Simulation summary

self-adatom on the (331) surface of face-centered cubic iridium, ideal cut | DFT-r2SCAN (remark: not checked against measurements; may include the magnetism of the slab's underside; uses lower magnetic states in which it wasn't relaxed) | formation energy (against the bulk) 0.81 eV
OH-terminated amorphous SiO$_2$ (4.1 OH nm⁻²), reaction O-[C3H9Si]* + TaCl5 → O-TaCl4* + [C3H9Si]Cl at a full inhibitor layer of (dimethylamino)trimethylsilane (bound by SiMe3(NMe2) + H* → SiC3H9* + C2H7N; 2.8 per nm²), 1.45 nm² cell, gas at 10 Pa | transition-state theory on r2SCAN+rVV10 (remark: not checked against measurements; an unconfirmed saddle; one patch of a glass that a learned potential made; the slab has a lower form; with estimated vibrations) | log10 of the net rate per site in s⁻¹, ignoring competing reactions (250 °C) -9.6 | log10 of the net rate per site in s⁻¹, ignoring competing reactions (400 °C) -7.1 | log10 of the net rate per site in s⁻¹, ignoring competing reactions (550 °C) -5.5
the reaction Ru(hfac)(CO)2* → Ru(CO)2* + hfac* on Ru(0001), hfac: hexafluoroacetylacetonate | RPBE//rev-vdW-DF2 (remark: this method puts whole depositions too far uphill) | reaction energy (each species adsorbed separately) 0.12 eV
interstitially incorporated H close to where the SiO$_2$ film meets the Si(001) substrate in model 2, 7.3 Å into the Si from interface 1, bonded to 2 Si at charge +1, bonded to 1 Si at charge -1 | DFT-HSE06 (remark: one site in one model; its depth differs with its charge) | net spin moment (charge state -1) 0.00 μB | length of the H atom's shortest bond, to Si (charge state -1) 1.713 Å | intrinsic atomic orbital (IAO) charge of the H atom (charge state -1) -0.25 e
amorphous Al$_2$O$_3$ sandwiched between TiN(001) electrodes, with extra oxygen at an areal density of 5.2 atoms/nm², interface 1 | DFT-r2SCAN (remark: one small model of the interface; the same calculation in HSE06 failed its lab check) | electron barrier from the Fermi level to the oxide's CBM 3.14 eV
amorphous Al2O3 with 7.2 OH per nm², reaction [C5H7O2]* + Mo(cht)(CO)3 → [C5H7O2]Mo(cht)(CO)2* + CO (Mo(cht)(CO)3 = tricarbonyl(cycloheptatriene)molybdenum) at a full inhibitor layer of acetylacetone (enol) (bound by Hacac + OH* → C5H7O2* + H2O; 3.6 per nm²), 1.11 nm² cell | r2SCAN+rVV10 (remark: an unconfirmed saddle; one patch of a glass that a learned potential made; the slab has a lower form) | reacting Mo-O distance at the transition state 2.26 Å | reacting Mo-C distance at the transition state 2.86 Å
the reaction cyclo[CH2CH2CH2CH2CH]* → cyclo[CH2CH2CH2CHCH]* + H* on Ni-terminated δ-Ni2Si(100) (axes b < a < c) | RPBE//rev-vdW-DF2 (remark: not checked against measurements) | reaction energy (each species adsorbed separately) -0.32 eV
c-BAs, B-site Ti (Ti$_{\mathrm{B}}$), neutral, 1 unpaired electron, Ti relaxed off the site, like an interstitial beside a vacancy | DFT-PBEsol (remark: its small supercell probably lowers the symmetry; rough, as its electronic state depends on the k-points; sensitive to a small gap between the defect's levels) | stretching force constant between Ti and As (the 4th nearest As among the neighbors of Ti and of its starting site) 6.2 eV/Å² | stretching force constant between Ti and As (the 5th nearest As among the neighbors of Ti and of its starting site) 6.4 eV/Å² | stretching force constant between Ti and As (the 6th nearest As among the neighbors of Ti and of its starting site) 5.3 eV/Å² | stretching force constant between Ti and As (the 7th nearest As among the neighbors of Ti and of its starting site) 0.6 eV/Å²
OH-terminated amorphous HfO$_2$ (6.7 OH nm⁻²), tetrakis(dimethylamido)hafnium adsorbed on a full inhibitor layer of (dimethylamino)trimethylsilane (bound by SiMe3(NMe2) + H* → SiC3H9* + C2H7N; 2.5 per nm²), 1.19 nm² cell, gas at 10 Pa | transition-state theory on ωB97M-V//r2SCAN+rVV10 (remark: not checked against measurements; one patch of a glass that a learned potential made; with estimated vibrations) | log10 of the equilibrium fractional coverage by the intact molecule, ignoring reactions (250 °C) -5.5
NbAl3 [I4/mmm], (001) surface, outer planes as cut: AlNb/Al2/AlNb/Al2 at depths of 0.0/2.2/4.3/6.5 Å, axes: 3.8 × 3.8 × 8.6 Å | r2SCAN+rVV10//rev-vdW-DF2 (remark: not checked against measurements) | surface energy (at mid-range chemical potentials) 2.74 J/m2
the reaction AlH(Cp)* → AlH* + (Cp)* on Al-terminated θ-CuAl2(001) | rev-vdW-DF2 (remark: this method puts whole depositions too far uphill) | reaction energy (each species adsorbed separately) -0.16 eV
HF-dosed-and-adsorbed Si(100)(2×1)-H (one H atop each dimer atom, 2.5 HF taken up per nm²), reaction HF(g) → HF(surface, split or whole), 1.18 nm² cell | rev-vdW-DF2//r2SCAN+rVV10 (remark: r2SCAN+rVV10 missed its lab check on metals; a rebuilt layer, which a real surface needn't reach) | mean reaction energy (from zero up to this coverage) -1.23 eV | mean reaction energy (from 1.7 per nm² up to this coverage) -1.04 eV